Computed values

compound & space group & case & method & remark & change in the rigid work of separation per Cu atom (from the pure crystal's) [eV] & peak traction (in rigid separation) [GPa] & relative change in the peak traction (from the pure crystal's) [%] \\
\hline
AlNi & Pm$\bar{3}$m & (110) cleavage through a layer of substitutional Cu on Ni sites, 1 Cu per 4 primitive 2D cells (2.16 nm⁻²), neutral cell, cleavage plane between layers 2.02 Å apart, both faces expose Ni and Al & DFT-r2SCAN & not checked against measurements & -0.40 & 27.3 & -2.5 \\